Simulation summary

With r2SCAN, we obtain for HfTa3Si4 (Pm) (remark: doubtful: it includes the strain energy of another functional's geometry) a ΔE_f of -0.5 eV/atom.